1. Si(100)-(2×1), with one F on each dimer atom, recoil ejection of F from the surface, kick 50° from the outward normal at a random open azimuth to the F atom, which has 1 F-Si bond to the surface and is outermost, 1.18 nm² cell at 0 K, one trajectory after a recoil of 9.212 eV: r²SCAN molecular dynamics restoring force on F at 9.76 fs 3.66 eV/Å, restoring force on F at 22.88 fs 1.97 eV/Å, restoring force on F at 44.21 fs -0.31 eV/Å, restoring force on F at 64.37 fs 0.02 eV/Å, restoring force on F at 83.08 fs 0.13 eV/Å
2. 4H-SiC [P63mc], F on C's site next to a vacancy of C, in its lowest form at each charge: HSE06 (remark: not checked against measurements) algebraically smallest eigenvalue of Pij, the elastic dipole tensor, in the +1 charge state with EF at the valence-band edge (positive if the crystal expands) -18.0 eV, middle eigenvalue of the elastic dipole tensor, charge state +1, EF at the valence band maximum (positive for lattice expansion) 6.8 eV, P1 in the +1 charge state for EF = Ev (elastic dipole principal values ordered P1 ≥ P2 ≥ P3, positive for dilatation of the crystal) 23.0 eV
3. gas-phase reaction AlH(CF3)⁻ → AlH⁻ + CF3: ωB97M-V//ωB97X-D3(BJ) (remark: not checked against measurements) energy change on dissociation at 0 K 3.67 eV
4. β-Si3N4(0001) with mixed OH/NH termination (6.0 and 6.0 groups per nm², respectively), reaction O-H* + Hf(MeCp)2Me2 → O-Hf(MeCp)Me2* + MeCpH (Hf(MeCp)2Me2 = dimethylbis(methylcyclopentadienyl)hafnium), 1.50 nm² supercell: rev-vdW-DF2//r²SCAN+rVV10 (remark: r2SCAN+rVV10 missed its lab check on barriers; a lower path may exist; the slab has a lower form) activation barrier relative to the adsorbed state 1.61 eV, apparent barrier (transition state vs. separated reactants) 0.96 eV
5. gas-phase reaction AlH2(dmap) → AlH(CH3N(CH3)CH2CH(CH2)O) + H2, dmap: 1-dimethylamino-2-propoxide: RPBE//PBE0-D3(BJ) (remark: the same calculation in ωB97M-V missed its lab check on main-group barriers) activation enthalpy at 298 K (one step) 234.8 kJ mol⁻¹
6. a-HfO2 slab with 6.7 surface OH per nm², (dimethylamino)trimethylsilane adsorbed, 1.19 nm² supercell: transition-state theory on rev-vdW-DF2//r²SCAN+rVV10 (remark: not checked against measurements; one patch of a glass that a learned potential made) Arrhenius activation energy of molecular desorption at 250 °C 0.75 eV, log10 of the molecular desorption rate constant in s⁻¹ at 150 °C 10.4, log10 of the molecular desorption rate constant in s⁻¹ at 250 °C 12.1
7. Si(100)-(2×1), with one H on each dimer atom versus methylated amorphous SiO2 (a model of SiOCH), with 2.8 Si-CH3 and 1.4 OH per nm², initial uptake of SiH2I2 after the inhibitor (dimethylamino)trimethylsilane (100 Pa; a full layer wherever it stays), p_precursor = 10 Pa: transition-state theory on HSE06-D3(BJ)//r²SCAN+rVV10 (no better than guessing on published processes) (remark: r2SCAN+rVV10 missed its lab check on sticking probabilities; first steps on ideal surfaces, not a film's selectivity; one patch of a glass that a learned potential made; the limits are for a further step that takes 1 s or no time; the slab may have a lower form; this approach missed its lab check on selectivity; uptake on H-terminated Si is rough; uptake on SiOCH may be too low) lower limit on log10 of the uptake rate on H-terminated Si normalized to that on SiOCH at 250 °C -1.4, lower limit on log10 of the uptake rate on H-terminated Si normalized to that on SiOCH at 400 °C -0.8, lower limit on log10 of the uptake rate on H-terminated Si normalized to that on SiOCH at 550 °C -0.5, log₁₀ of the H-terminated Si to SiOCH uptake-rate ratio at 250 °C (upper limit) 0.6, log₁₀ of the H-terminated Si to SiOCH uptake-rate ratio at 400 °C (upper limit) 0.7, log₁₀ of the H-terminated Si to SiOCH uptake-rate ratio at 550 °C (upper limit) 0.8
8. non-crystalline In–Ga–Zn oxide with [In]:[Ga]:[Zn] = 1:4:1, O atom (bonded to 1 In, 1 Ga and 1 Zn; 3.74 Å from the defect) at interstitial H (charge -1; as H on metal; nearest metals Ga at 1.6 Å, Ga at 1.7 Å, Ga at 2.9 Å, Ga at 3.1 Å and Ga at 3.2 Å): r2SCAN (remark: such values missed their lab check; a learned potential made the glass; usually not the lowest form at this charge; the sign means little, as η is near 1) C_Q (e²qQ/h) of ¹⁷O 4.92 MHz, η (EFG) 0.99
9. sinoite (disilicon dinitride oxide), Si vacancy, charge state 0: r2SCAN (remark: such values missed their lab check) initial-state chemical shift of the nitrogen 1s binding energy for one atom 1.0 Å from the centre of the defect, referenced to the perfect lattice 4.76 eV, initial-state chemical shift of the nitrogen 1s binding energy for one atom 1.9 Å from the centre of the defect, referenced to the perfect lattice 2.56 eV, initial-state chemical shift of the nitrogen 1s binding energy for one atom 2.0 Å from the centre of the defect, referenced to the perfect lattice 2.72 eV, initial-state chemical shift of the oxygen 1s binding energy for one atom 2.5 Å from the centre of the defect, referenced to the perfect lattice -3.03 eV, initial-state chemical shift of the nitrogen 1s binding energy for one atom 2.7 Å from the centre of the defect, referenced to the perfect lattice 0.34 eV, initial-state chemical shift of the oxygen 1s binding energy for one atom 2.7 Å from the centre of the defect, referenced to the perfect lattice 0.07 eV
10. amorphous In-Ga-Zn oxide (In:Ga:Zn = 4:1:1), O atom (bonded to 2 In and 2 Zn; to 2 In and 1 Zn without the defect; 3.62 Å from the defect) at an O vacancy holding one H (charge -1; as H on metal; the missing O was bonded to 1 In and 2 Ga; nearest metals Zn at 1.7 Å, In at 1.8 Å, In at 2.3 Å, In at 2.4 Å and Ga at 3.5 Å): LAK on r²SCAN geometries (remark: such values missed their lab check; a learned potential made the glass; metals trap two of the electrons, and in HSE06 such forms are almost never as stable as charge +1) C_Q (e²qQ/h) of ¹⁷O 3.68 MHz
11. surface reaction cyclo[C(CC)CHCHCHCHCH](ads) → cyclo[C(CC)CCHCHCHCH](ads) + H(ads) on Mo(111): RPBE//rev-vdW-DF2 ETS − EIS, with the adsorbed reactant as initial state 0.74 eV
12. homogeneous gas reaction in which SiF4 and SiH2Cl2 swap ligands to yield SiClF3 and SiH2ClF: transition-state theory with Eckart tunneling on PW6B95-D3(BJ)//ωB97X-D3(BJ) (remark: not checked against measurements) log₁₀[k∞(100 °C)/(cm³ molec⁻¹ s⁻¹)] -34.7, log₁₀[k∞(200 °C)/(cm³ molec⁻¹ s⁻¹)] -30.4, log₁₀[k∞(300 °C)/(cm³ molec⁻¹ s⁻¹)] -27.5, log₁₀[k∞(400 °C)/(cm³ molec⁻¹ s⁻¹)] -25.4
13. non-crystalline In–Ga–Zn oxide with [In]:[Ga]:[Zn] = 1:3:2, O atom (bonded to 3 Ga and 1 Zn; 3.16 Å from the defect) at an O vacancy (charge +2; the missing O was bonded to 3 Ga; nearest metals Ga at 1.9 Å, Ga at 1.9 Å, Ga at 2.4 Å, Zn at 2.7 Å and Zn at 3.1 Å): LAK on r²SCAN geometries (remark: such values missed their lab check; a learned potential made the glass) C_Q (e²qQ/h) of ¹⁷O 1.24 MHz
14. cubic boron arsenide, Hf at the B position: r2SCAN (remark: the spin is unsure) number of unpaired spins in charge state +1 0.0, number of unpaired spins in charge state 0 1, number of unpaired spins in charge state -1 0.0
15. MoOI2 on tetragonal MoSi2(112) with Si termination: rev-vdW-DF2 (remark: some starts fell apart, so it may be short-lived) shortest adsorbate-to-substrate Mo–Si bond distance 2.47 Å, shortest bond from adsorbate Mo to surface Mo 3.11 Å, shortest adsorbate-to-substrate I–Si bond distance 2.67 Å, shortest adsorbate-to-substrate O–Si bond distance 1.66 Å, shortest adsorbate-to-substrate O–Mo bond distance 2.31 Å, intra-adsorbate Mo–I bond length 2.85 Å
16. gaseous Ta(NEtMe)2, name: bis(ethylmethylamido)tantalum: ωB97M-V without VV10//ωB97X-D3(BJ) total dipole moment 0.69 D
17. amorphous InGaZnO4 of low density (5.24 g/cm³), O atom (bonded to 3 In and 1 Zn; 3.16 Å from the defect) at an O vacancy holding two H (charge 0; as two H on metals; the missing O was bonded to 1 In, 1 Ga and 1 Zn; nearest metals Ga at 1.7 Å, Zn at 1.8 Å, In at 2.7 Å, Zn at 2.8 Å and In at 3.5 Å): r2SCAN (remark: such values missed their lab check; a learned potential made the glass) C_Q (e²qQ/h) of ¹⁷O 3.12 MHz, η (EFG) 0.67
18. iridium ditelluride (IrTe2) [C2, #5], relaxed using the r2SCAN functional, b the shortest axis and c the longest: PBEsol (remark: without dispersion, so weakly bound layers or chains may lie too far apart) average carrier speed at the Fermi level 5.53 ×10⁵ m/s
19. phosphosilicate glass with one P to eight Si (modelled as Si32P4O74), one CO molecule, at one cell's bottleneck, centred 2.24 Å from the nearest atom of the undisturbed glass, closest contact C to O 2.58 Å, at the transition state: r²SCAN+rVV10 (remark: the glass is a bond-switching model; what the saddle joins is unconfirmed; the top is approximate, as no saddle converged) QTAIM charge of the molecule -0.03 e, internuclear distance of the molecule's bond 1.141 Å, maximum displacement magnitude among the glass matrix atoms 0.67 Å, energy cost of deforming the glass 0.42 eV
20. C diffusion along the Σ3(111)[1-10] symmetric tilt GB in bcc Nb: r2SCAN (remark: this method missed its lab check; a lower structure of the clean boundary exists) ΔE for moving the solute from its most stable bulk Nb site to the segregation site (negative = downhill) -0.52 eV
21. a-InGaO (In:Ga = 3:1), metal with a share of the trapped electrons at interstitial H (charge -1; with two electrons trapped on metals): LAK ΔSCF on r²SCAN geometries (remark: not checked against measurements; a learned potential made the glass; some sites may ionize in a larger cell; some sites include a lasting rearrangement of the glass; most sites are probably less stable than at charge +1) Ga 2p ΔBE spread (1σ over the 4 selected sites that are Ga) 0.24 eV
22. anatase TiO2 [I41/amd], Ir on Ti's site: G0W0@r²SCAN + r²SCAN relaxation energies (remark: spin-orbit coupling matters here, and is left out; less sure for a partly filled d or f shell; an unsure finite-size correction; the carriers may be the host's own; a charge may not be stable; the host's gap is unsure; a doubtful quasiparticle; not converged with the cell's size; not checked against measurements) (+5/+4) thermodynamic transition level above the valence band edge 0.03 eV
23. non-crystalline In–Ga–Zn oxide with [In]:[Ga]:[Zn] = 2:1:1, Zn atom (bonded to 5 O; 2.59 Å from the defect) at interstitial H (charge -1; as a hydroxyl; nearest metals Ga at 2.4 Å, Zn at 2.6 Å, Ga at 2.6 Å, Ga at 2.6 Å and In at 2.9 Å): r2SCAN (remark: not checked against measurements; a learned potential made the glass; the structure isn't a minimum in HSE06; metals trap two of the electrons, and in HSE06 such forms are almost never as stable as charge +1; includes a lasting rearrangement of the glass; without the cell's charged background, about 0.2 eV higher per unit of positive charge; with the core hole its sign may differ) initial-state Zn 1s binding energy relative to the average for zinc in the defect-free film 0.57 eV, initial-state chemical shift of the Zn 1s XPS binding energy from the same atom's defect-free value 0.29 eV
24. Ir(111), with a quarter layer of O in fcc hollows (2×2), surface Ir atom (bonded to 9 Ir, and to Cl of the adsorbate; 1.2 Å below the adsorbate-free surface's top heavy atom; one of 3 alike) beside reacted Si2Cl6 (split into Cl2Si (on Ir and O), Cl3OSi (with O from the slab, on Ir) and Cl (on Ir)), coverage 0.98 per nm²: r²SCAN+rVV10 (remark: other products may be lower) min. Ir-Ir bond distance 2.69 Å, d_max(Ir–Ir) 2.76 Å, distance from surface Ir to the bonded Cl atom of the adsorbate 2.45 Å
25. cadmium telluride (CdTe), Sn at the Te position: r²SCAN+rVV10 with HSE06 band edges (remark: may be too deep) ZPL energy for electron capture by the +2 charge state 1.03 eV, reorganization energy for electron capture by the q = +2 defect 1.05 eV
26. a-InGaO (In:Ga = 1:1), O atom (bonded to 1 In and 2 Ga; 3.83 Å from the defect) at interstitial H (charge +1; as a hydroxyl; nearest metals In at 2.7 Å, In at 2.7 Å, Ga at 2.8 Å, In at 2.8 Å and In at 2.9 Å): r2SCAN (remark: not checked against measurements; a learned potential made the glass; includes a lasting rearrangement of the glass; without the cell's charged background, about 0.2 eV higher per unit of positive charge; with the core hole its sign may differ) initial-state O 1s binding energy relative to the average for oxygen in the defect-free film -0.47 eV, initial-state chemical shift of the O 1s XPS binding energy from the same atom's defect-free value -0.03 eV
27. aqueous oxidation of the Si-C bond of Si(OH)3-CH2SiH3 (a cluster model of SiC or SiCO) by H2O2 with F⁻, 3 extra explicit H2O, preassociated etchant at 1 mol/L, multistep oxidation: B3LYP-D4/C-PCM (remark: this method missed its lab check) free energy rise between the two structures that determine the ωB97M-V barrier (25 °C) 147.1 kJ mol⁻¹
28. BaAlGe [P-6m2, #187], r2SCAN-relaxed structure: LAK (remark: the lattice has imaginary phonons at 295 K in one or more functionals) average carrier speed at the Fermi level 5.41 ×10⁵ m/s
29. amorphous GeS2, one H2 molecule, at one cell's bottleneck, centred 2.71 Å from the nearest atom of the undisturbed glass, closest contact H to S 2.71 Å: rev-vdW-DF2 on r²SCAN+rVV10 geometries (remark: not checked against measurements; a learned potential made the glass) energy barrier for permeation from the gas phase to the highest saddle point on the most favourable path through the glass 0.14 eV, percolation barrier for diffusion through the glass, measured from the deepest site 0.27 eV
30. CH3CCH2* -> CH3CCH* + H* on γ-TiAl(110) with Al termination: optB88-vdW//rev-vdW-DF2 (remark: not checked against measurements) ΔrE for separately adsorbed species -0.75 eV
31. Al-terminated D022 Al3V(001) with a flat, clean surface, single primitive cell in the surface plane, no lateral supercell: r2SCAN (remark: not checked against measurements) probability of electron reflection into another band 0.01
32. wet-etch step in which HCl in water breaks the Al-Sb bond of the AlSb cluster model Al(OH)2(H2O)-SbH2, via initial addition of the incoming ligand to the metal, 1 M etchant as a preformed complex, 3 added explicit waters: r²SCAN-D4/SMD//B3LYP-D4 (remark: this method missed its lab check; the change with temperature is unreliable; the metal has fewer neighbors than in many solids, so may react far more easily than its film; the metal may hold too few waters; ωB97M-V's barriers on metals are below measured ones) log10 of the pseudo-first-order Eyring rate constant per bond in s⁻¹ at 80 °C and 1 mol/L preassociated etchant 8.0